Within the study of adsorption in HSE06+D4 (starting from r2SCAN's structures), the (001) surface plane of Sr$_{2}$HfO$_{4}$ in No. 138 is found to have an adsorption energy ΔE_F calculated with HSE06+D4 of 0.76 eV.
The (0001) surface plane of Sc$_{4}$In$_{2}$O$_{9}$ in No. 165 (slab: large) was studied in the study of adsorption in HSE06+D4 (starting from r2SCAN's structures), where its adsorption energy ΔE_F calculated with HSE06+D4 equals 0.945 eV.
The (001) surface plane of K2NiF4-type Ba$_{2}$ZrO$_{4}$ was studied in the study of adsorption in HSE06+D4 (starting from r2SCAN's structures), where its adsorption energy ΔE_F calculated with HSE06+D4 equals 0.743 eV.
The (010) surface plane of monocalcium aluminate in No. 11 was studied in the study of adsorption in HSE06+D4 (starting from r2SCAN's structures), where its adsorption energy ΔE_F calculated with HSE06+D4 equals 1.279 eV.